Compound; Symmetry; Functional; Remark; Result; expt.
monoclinic CoV2Se4; C2/m; Boltzmann equation in r2SCAN; without scattering by spins; "ratio of largest to smallest principal lattice thermal conductivity at 300 K from the phonon Boltzmann equation at the r²SCAN level 1.58; r2SCAN BTE phonon thermal conductivity κ_ph in the direction of poorest heat conduction at 300 K 2.70 W/mK; r2SCAN direction-averaged lattice thermal conductivity κ_L at 300 K 3.6 W/mK"; -
ZnTe; -; Boltzmann equation in r2SCAN+rVV10; -; "ratio of largest to smallest principal lattice thermal conductivity at 300 K from the phonon Boltzmann equation at the r²SCAN level 1.00; r2SCAN BTE phonon thermal conductivity κ_ph in the direction of poorest heat conduction at 300 K 20.38 W/mK; mean fractional phonon linewidth ⟨Γ/ω⟩ at T = 300 K from vdW-corrected r²SCAN 1.1 %; mean κ_lat at T = 300 K obtained by solving the phonon Boltzmann equation with r2SCAN force constants 20.38 W/mK"; thermal conductivity 0.18 W/(cm K) (cubic, 300 K)
monoclinic ZnRuO4; P2/c; Boltzmann equation in r2SCAN; without scattering by spins; "ratio of largest to smallest principal lattice thermal conductivity at 300 K from the phonon Boltzmann equation at the r²SCAN level 2.16; r2SCAN BTE phonon thermal conductivity κ_ph in the direction of poorest heat conduction at 300 K 3.49 W/mK; mean κ_lat at T = 300 K obtained by solving the phonon Boltzmann equation with r2SCAN force constants 5.10 W/mK"; -
luzonite-type In0.75Ga0.25As; P-43m; Boltzmann equation in r2SCAN+rVV10; -; "ratio of largest to smallest principal lattice thermal conductivity at 300 K from the phonon Boltzmann equation at the r²SCAN level 1.00; r2SCAN BTE phonon thermal conductivity κ_ph in the direction of poorest heat conduction at 300 K 18.07 W/mK; mean fractional phonon linewidth ⟨Γ/ω⟩ at T = 300 K from vdW-corrected r²SCAN 1.0 %; mean κ_lat at T = 300 K obtained by solving the phonon Boltzmann equation with r2SCAN force constants 18.07 W/mK"; In0.75Ga0.25As (alloy, F-43m): thermal conductivity 0.08 W/(cm K) (polycrystal, 300 K)
monoclinic Dy6ReO12; P2_1/c; Boltzmann equation in r2SCAN; without scattering by spins; "ratio of largest to smallest principal lattice thermal conductivity at 300 K from the phonon Boltzmann equation at the r²SCAN level 1.59; r2SCAN BTE phonon thermal conductivity κ_ph in the direction of poorest heat conduction at 300 K 2.79 W/mK; r2SCAN direction-averaged lattice thermal conductivity κ_L at 300 K 3.68 W/mK"; -
hexagonal Gd2O3; P-3m1; Boltzmann equation in r2SCAN; without scattering by spins; "ratio of largest to smallest principal lattice thermal conductivity at 300 K from the phonon Boltzmann equation at the r²SCAN level 1.05; r2SCAN BTE phonon thermal conductivity κ_ph in the direction of poorest heat conduction at 300 K 4.82 W/mK; r2SCAN direction-averaged lattice thermal conductivity κ_L at 300 K 5 W/mK"; Gd2O3 (Ia-3): thermal conductivity 0.1 W/(cm K), or 10 W/(m K)
TiSn7O16; Immm; Boltzmann equation in r2SCAN; -; "ratio of largest to smallest principal lattice thermal conductivity at 300 K from the phonon Boltzmann equation at the r²SCAN level 1.14; r2SCAN BTE phonon thermal conductivity κ_ph in the direction of poorest heat conduction at 300 K 21.74 W/mK; mean phonon Γ/ω at 300 K (r2SCAN BTE) 1.01 %; r2SCAN direction-averaged lattice thermal conductivity κ_L at 300 K 23.47 W/mK"; -
monoclinic CuAu3Ga2Al2Te8; P2; Boltzmann equation in r2SCAN; -; "ratio of largest to smallest principal lattice thermal conductivity at 300 K from the phonon Boltzmann equation at the r²SCAN level 1.14; r2SCAN BTE phonon thermal conductivity κ_ph in the direction of poorest heat conduction at 300 K 0.37 W/mK; mean phonon Γ/ω at 300 K (r2SCAN BTE) 7.05 %; mean κ_lat at T = 300 K obtained by solving the phonon Boltzmann equation with r2SCAN force constants 0.40 W/mK"; -